| formula | case | method | remark | result |
|---|---|---|---|---|
| amorphous Al2O3 bearing 7.2 OH per nm², with adsorbed InCl3 | 0.90 intact molecules per nm² | r2SCAN+rVV10 | not checked against measurements; one small patch, and a learned potential made the glass; counts from the monomer, though the vapour can be largely dimers; the surface is metastable, as it has a lower form; a bond of the surface opens | binding energy to the surface (negative if bound) -2.46 eV |
| reaction NHNH* → 2 NH* on Mo/N-terminated β-Mo2N(001) | - | harmonic transition-state theory on rev-vdW-DF2 | this method missed its lab check on barriers | decadic logarithm of the forward rate coefficient in s⁻¹ at 200 °C 2.4; decadic logarithm of the forward rate coefficient in s⁻¹ at 300 °C 4.4; decadic logarithm of the forward rate coefficient in s⁻¹ at 400 °C 5.9; log10(k_rev/s⁻¹) at 300 °C, per site at unit coverages -8.8; log10 of the reactive uptake coefficient per gas-surface collision at T = 300 °C 0.0 |